DFT results

Ti4CuAl [P4/mmm] by vdW-DF3-opt1 → DOS within ~0.2 eV of E_F 0.906 states/eV per atom
Nb4HgC2As [P-6m2] by BEEF-vdW → DOS within ~0.2 eV of E_F 0.348 states/eV per atom
CuAg4 [Immm] by optPBE-vdW → DOS within ~0.2 eV of E_F 0.269 states/eV per atom
KHgBr3 [Pm-3m], on the lattice of TlHgBr3 by DFT (r2SCAN) → DOS within ~0.2 eV of E_F 0.145 states/eV per atom
MgCu4P2 [R-3m] by BEEF-vdW → DOS within ~0.2 eV of E_F 0.148 states/eV per atom
CaIrGaSn [Cmc21], at 0.5 GPa by HSE12s+SOC → DOS within ~0.2 eV of E_F 0.384 states/eV per atom
CsCl-type nickel monoxide by DFT (r2SCAN) (remark: not the ground state) → DOS within ~0.2 eV of E_F 1.018 states/eV per atom, average v_F 2.040 10⁵ m/s, near-E_F spin polarization -100 %, largest local magnetic moment (spin contribution) 1.484 μB; vs measured: NiO (rock salt, Fm-3m): ordered moment = 2 μB (for Ni)
ZrMnGaC [P-6m2], on the lattice of TiMnGaC by WC → DOS within ~0.2 eV of E_F 0.586 states/eV per atom, near-E_F spin polarization -20.73 %, largest local magnetic moment (spin contribution) 1.006 μB, magnetocrystalline anisotropy per atom (positive favours an easy axis over an easy plane) -0.046 meV atom⁻¹, K_MCA (> 0 for an easy axis) -0.619 MJ/m³, orbital moment of the most magnetic element 0.005 μB
ZnSn2Se3 [Immm] by DFT (PBEsol) → DOS within ~0.2 eV of E_F 0.120 states/eV per atom
RuNiPd4 [Amm2] by DFT (r2SCAN) → DOS within ~0.2 eV of E_F 0.825 states/eV per atom, near-E_F spin polarization -29.78 %, largest local magnetic moment (spin contribution) 1.925 μB
FePt6Pd [P4/mmm] by r2SCAN-L → DOS within ~0.2 eV of E_F 1.015 states/eV per atom, near-E_F spin polarization -8.16 %, largest local magnetic moment (spin contribution) 3.255 μB
Sr2Zn3Ga4Si [P-4m2], +1.6% biaxial strain in the (001) plane by PBEsol+D3 (remark: doubtful) → DOS within ~0.2 eV of E_F 0.274 states/eV per atom
HfTe2 [P63mc] by rev-vdW-DF2 → DOS within ~0.2 eV of E_F 0.298 states/eV per atom
La2Ga2In2O [I4/mmm] by DFT (r2SCAN) → DOS within ~0.2 eV of E_F 0.562 states/eV per atom
Mg2Ni3As [R-3m] by HSEsol → DOS within ~0.2 eV of E_F 0.363 states/eV per atom
TaNbW2 [Pmmm] by SG4 → DOS within ~0.2 eV of E_F 0.710 states/eV per atom, average v_F 6.644 10⁵ m/s
Y2Pt2In [P4/mbm], +1.5% biaxial strain in the (001) plane by DFT (PBEsol) (remark: doubtful) → DOS within ~0.2 eV of E_F 0.488 states/eV per atom, E(ε) − E(0) 4.448 meV atom⁻¹
BiTiF6 [R-3], +1.5% uniaxial strain along [0001] by SCAN+rVV10 → DOS within ~0.2 eV of E_F 0.646 states/eV per atom, near-E_F spin polarization 100 %, largest local magnetic moment (spin contribution) 0.894 μB
Zn2Fe3Ge [R-3m], spins up-up-down by MS-B86bl → DOS within ~0.2 eV of E_F 0.568 states/eV per atom, near-E_F spin polarization -9.62 %, largest local magnetic moment (spin contribution) 2.193 μB
MoRu4Co3 [Cmm2] by DFT (PBEsol) → DOS within ~0.2 eV of E_F 1.140 states/eV per atom, near-E_F spin polarization 4.32 %, largest local magnetic moment (spin contribution) 0.588 μB
AlW7 [P4/mmm] by DFT-LDA → DOS within ~0.2 eV of E_F 0.587 states/eV per atom
NbS2 (niobium disulphide) [R-3m] by HSE06+D3(BJ) → DOS within ~0.2 eV of E_F 0.463 states/eV per atom, average v_F 5.554 10⁵ m/s
Au2AsBi [I-42d] by BEEF-vdW → DOS within ~0.2 eV of E_F 0.535 states/eV per atom
YZrCo2 [P4/mmm] by DFT (PBEsol) → DOS within ~0.2 eV of E_F 0.779 states/eV per atom, average v_F 3.192 10⁵ m/s, near-E_F spin polarization -6.69 %, largest local magnetic moment (spin contribution) 0.610 μB